Computed values

optB88-vdW//rev-vdW-DF2 predicts that the surface step Ru(acac)3* → Ru(acac)2* + acac* on a slab of Ru(0001) carrying 5.7 preadsorbed NH per nm² (1.59 nm² cell, acac: acetylacetonate) (remark: the same calculation in rev-vdW-DF2 missed its lab check on clean surfaces' barriers; the barrier may be far too high, as the path may not begin at the reactant's lowest pose; DFT didn't follow the whole path) has an activation barrier from the adsorbed reactant of 0.73 eV.